DFT results

NaRuO2 (R-3m), -4.5% uniaxial strain along [0001] / RPBE / largest spin moment on one atom 0.790 μB